First-principles data

formula; space group; system; functional; remark; incompressibility [GPa]; experiment
Cr4AgZnO8; F-43m; -; r2SCAN meta-GGA; -; 190; -
MnOs6Ga; P-6m2; -; MACE-MPA-0 (machine-learned potential); -; 316; -
C6H18B3Cl6N3Si3; R3c; -; SevenNet-0+D3(BJ) (machine-learned potential); -; 12; -
GaIn5N3Sb3; Pmm2; -; SevenNet-l3i5 (machine-learned potential); doubtful: it relaxed to a cell whose proportions differ from the given one's by over 8%; 56; -
NbMoB2; Amm2; -; SevenNet-0 (machine-learned potential); -; 272; -
MgAu5Sn; P4/mmm; -; PET-OMat-S (machine-learned potential); -; 89; -
In3AlP2As2; P3m1; -; GGA-PBEsol; -; 65; -
Ti2NbMo3; R-3m; -; GGA-PBEsol; -; 192; -
SiBr3; R-3; -; vdW-DF2; -; 12; -
BaSnO3; Pm-3m; at a pressure of 12 GPa; rigid-ion Morse (force field); -; 209; BaSnO3 (cubic, Pm-3m) at ambient pressure: bulk modulus 146 GPa (ceramic)
TaNbSe5; P4/nmm; -; GGA-PBEsol; -; 47; -
Ti3NbCN3; Amm2; -; PET-OMat-S (machine-learned potential); -; 264; -
CaLaAlSn; Amm2; lattice fixed to that of CaLaGaSn; r2SCAN meta-GGA; -; 55; -
Ti6RhPd; Pm-3; -; GGA-PBEsol; -; 156; -
Au6Si; P4/mmm; -; GGA-PBEsol; -; 159; -
HfCr4Zn3; P4/mmm; -; PET-OMat-S (machine-learned potential); not the ground state; 98; -
RuCo4Al5; P4/mmm; -; PET-OMat-S (machine-learned potential); -; 178; -
Fe5GaZn2; P4/mmm; -; SevenNet-0 (machine-learned potential); -; 157; -
KTaO3; Pm-3m; -; B3LYP; -; 201; bulk modulus 235 GPa (cubic perovskite, adiabatic)
ScNi4Zn; F-43m; -; SevenNet-l3i5 (machine-learned potential); -; 162; -
CoAu3; Pm-3m; -; PET-OMat-S (machine-learned potential); not the ground state; 133; -
Rh5Ge; C2/m; -; PET-MAD-S 1.6 (machine-learned potential); -; 218; -
NaPbRhH6; F-43m; -; BEEF-vdW; -; 38; -
Mg2Au2Ga; P4/mbm; -; PET-MAD-S 1.6 (machine-learned potential); -; 78; -
Ca2PtO4; Cmmm; -; MACE-MPA-0 (machine-learned potential); -; 97; -
Sc4SnAsTe2; P2/m; -; PET-OMat-S (machine-learned potential); -; 65; -
HfO; P-62m; -; GGA-PBEsol; -; 226; -
Sr2CaZr3O9; Pm; -; MACE-MPA-0 (machine-learned potential); -; 147; -
Al2SiSe; R-3m; -; GGA-PBEsol; -; 83; -
VFePd4; Cmmm; -; MACE-MPA-0 (machine-learned potential); -; 160; -
Cu2SnSiP4; I-4; -; r2SCAN meta-GGA; -; 90; -
Sc9Al3SO2; P-3m1; -; HSE06 hybrid DFT; -; 100; -